At the binary-encounter-Bethe (BEB) theory on G0W0 levels//ωB97X-D3(BJ) level, gaseous SiHBr (name: bromosilylene) (remark: not checked against measurements) shows a total electron impact ionisation cross-section at 70 eV of 8.51 Å², a total electron impact ionisation cross-section at 100 eV of 7.78 Å², a total electron impact ionisation cross-section at 200 eV of 5.65 Å², a total electron impact ionisation cross-section at 500 eV of 3.09 Å² and a total electron impact ionisation cross-section at 1000 eV of 1.82 Å².

According to binary-encounter-Bethe (BEB) theory on G0W0 levels//ωB97X-D3(BJ), gaseous NbH4 (name: niobium tetrahydride) (remark: not checked against measurements) has a total electron impact ionisation cross-section at 70 eV of 7.59 Å², a total electron impact ionisation cross-section at 100 eV of 7.15 Å², a total electron impact ionisation cross-section at 200 eV of 5.44 Å², a total electron impact ionisation cross-section at 500 eV of 3.11 Å² and a total electron impact ionisation cross-section at 1000 eV of 1.86 Å².

According to binary-encounter-Bethe (BEB) theory on G0W0 levels//ωB97X-D3(BJ), gaseous SnHI3 (name: hydridotriiodotin) (remark: not checked against measurements) has a total electron impact ionisation cross-section at 70 eV of 20.3 Å², a total electron impact ionisation cross-section at 100 eV of 18.4 Å², a total electron impact ionisation cross-section at 200 eV of 13.1 Å², a total electron impact ionisation cross-section at 500 eV of 7.09 Å² and a total electron impact ionisation cross-section at 1000 eV of 4.15 Å².

According to binary-encounter-Bethe (BEB) theory on G0W0 levels//ωB97X-D3(BJ), gaseous SnBr2I (name: dibromoiodotin) (remark: not checked against measurements) has a total electron impact ionisation cross-section at 70 eV of 17.9 Å², a total electron impact ionisation cross-section at 100 eV of 16.4 Å², a total electron impact ionisation cross-section at 200 eV of 11.9 Å², a total electron impact ionisation cross-section at 500 eV of 6.49 Å² and a total electron impact ionisation cross-section at 1000 eV of 3.81 Å².

According to binary-encounter-Bethe (BEB) theory on G0W0 levels//ωB97X-D3(BJ), gaseous GeH2(iBu) (name: dihydrido(isobutyl)germanium) (remark: not checked against measurements) has a total electron impact ionisation cross-section at 70 eV of 16.5 Å², a total electron impact ionisation cross-section at 100 eV of 15.7 Å², a total electron impact ionisation cross-section at 200 eV of 12.0 Å², a total electron impact ionisation cross-section at 500 eV of 6.85 Å² and a total electron impact ionisation cross-section at 1000 eV of 4.10 Å².

At the binary-encounter-Bethe (BEB) theory on G0W0 levels//ωB97X-D3(BJ) level, gaseous ZnMe(dmp) (name: (3-dimethylaminopropyl)(methyl)zinc) (remark: not checked against measurements) shows a total electron impact ionisation cross-section at 70 eV of 23.0 Å², a total electron impact ionisation cross-section at 100 eV of 22.7 Å², a total electron impact ionisation cross-section at 200 eV of 18.6 Å², a total electron impact ionisation cross-section at 500 eV of 11.4 Å² and a total electron impact ionisation cross-section at 1000 eV of 7.07 Å².

At the binary-encounter-Bethe (BEB) theory on G0W0 levels//ωB97X-D3(BJ) level, gaseous SnH3I (name: trihydridoiodotin) (remark: not checked against measurements) shows a total electron impact ionisation cross-section at 70 eV of 10.8 Å², a total electron impact ionisation cross-section at 100 eV of 9.80 Å², a total electron impact ionisation cross-section at 200 eV of 7.00 Å², a total electron impact ionisation cross-section at 500 eV of 3.79 Å² and a total electron impact ionisation cross-section at 1000 eV of 2.22 Å².

According to binary-encounter-Bethe (BEB) theory on G0W0 levels//ωB97X-D3(BJ), gaseous CH2FCF2 (name: 1,1,2-trifluoroethyl radical) (remark: not checked against measurements) has a total electron impact ionisation cross-section at 70 eV of 7.13 Å², a total electron impact ionisation cross-section at 100 eV of 7.56 Å², a total electron impact ionisation cross-section at 200 eV of 6.82 Å², a total electron impact ionisation cross-section at 500 eV of 4.44 Å² and a total electron impact ionisation cross-section at 1000 eV of 2.81 Å².

According to binary-encounter-Bethe (BEB) theory on G0W0 levels//ωB97X-D3(BJ), gaseous SeF (name: selenium monofluoride) (remark: not checked against measurements) has a total electron impact ionisation cross-section at 70 eV of 5.08 Å², a total electron impact ionisation cross-section at 100 eV of 4.99 Å², a total electron impact ionisation cross-section at 200 eV of 4.04 Å², a total electron impact ionisation cross-section at 500 eV of 2.43 Å² and a total electron impact ionisation cross-section at 1000 eV of 1.49 Å².

At the binary-encounter-Bethe (BEB) theory on G0W0 levels//ωB97X-D3(BJ) level, gaseous GeH2(CF3) (name: dihydrido(trifluoromethyl)germanium) (remark: not checked against measurements) shows a total electron impact ionisation cross-section at 70 eV of 8.77 Å², a total electron impact ionisation cross-section at 100 eV of 8.94 Å², a total electron impact ionisation cross-section at 200 eV of 7.65 Å², a total electron impact ionisation cross-section at 500 eV of 4.81 Å² and a total electron impact ionisation cross-section at 1000 eV of 3.01 Å².

At the binary-encounter-Bethe (BEB) theory on G0W0 levels//ωB97X-D3(BJ) level, gaseous In(MeCp) (name: (methylcyclopentadienyl)indium) (remark: not checked against measurements) shows a total electron impact ionisation cross-section at 70 eV of 20.0 Å², a total electron impact ionisation cross-section at 100 eV of 19.3 Å², a total electron impact ionisation cross-section at 200 eV of 15.3 Å², a total electron impact ionisation cross-section at 500 eV of 9.03 Å² and a total electron impact ionisation cross-section at 1000 eV of 5.51 Å².

According to binary-encounter-Bethe (BEB) theory on G0W0 levels//ωB97X-D3(BJ), gaseous FeCl(CO) (name: carbonylchloroiron) (remark: not checked against measurements) has a total electron impact ionisation cross-section at 70 eV of 10.0 Å², a total electron impact ionisation cross-section at 100 eV of 10.1 Å², a total electron impact ionisation cross-section at 200 eV of 8.72 Å², a total electron impact ionisation cross-section at 500 eV of 5.54 Å² and a total electron impact ionisation cross-section at 1000 eV of 3.48 Å².